Calculated properties

Crystal	Space group	System	Method	Remark	Result
rock-salt NaI	-	-	TPSS	-	hole effective mass (harmonic mean over directions) 0.818 m_0
TaSb<sub>2</sub>VO<sub>10</sub>	No. 38	-	PBEsol	-	hole effective mass (harmonic mean over directions) 2.076 m_0
GaAgSSe	No. 5	C2 order	PBE	-	hole effective mass (harmonic mean over directions) 0.230 m_0; total-energy difference E − E(ordered I212121) 2.496 meV per atom
LaSrAgTeO<sub>6</sub>	No. 216	-	r²SCAN	doubtful	hole effective mass (harmonic mean over directions) 0.751 m_0
Al<sub>2</sub>BiLaO<sub>6</sub>	No. 123	-	PBE	doubtful	hole effective mass (harmonic mean over directions) 1.243 m_0
ZrTiSnS6	-	sheet	PBEsol	-	hole effective mass (harmonic mean over directions) 0.393 m_0
AlGaAs<sub>2</sub>	No. 8	-	PBEsol	-	hole effective mass (harmonic mean over directions) 0.176 m_0
CuGaSiO4	I212121	at 3 GPa	GLLB-SC	doubtful	hole effective mass (harmonic mean over directions) 4.581 m_0
Zr<sub>2</sub>SrBaO<sub>6</sub>	No. 44	-	PBE	doubtful	hole effective mass (harmonic mean over directions) 2.422 m_0
BaPSe<sub>3</sub>	No. 14	+1.6% uniaxial strain along [001]	GLLB-SC	doubtful	hole effective mass (harmonic mean over directions) 1.286 m_0
AlScN<sub>2</sub>	No. 166	+3% uniaxial strain along [11-20]	AM05	-	hole effective mass (harmonic mean over directions) 0.472 m_0; E(ε) − E(0) 10.24 meV per atom; uniaxial normal stress (compression negative) 10.97 GPa
InNaI<sub>2</sub>O<sub>6</sub>	No. 7	-	PBEsol	doubtful: the cell's symmetry or starting geometry may have kept it from a lower structure	hole effective mass (harmonic mean over directions) 1.546 m_0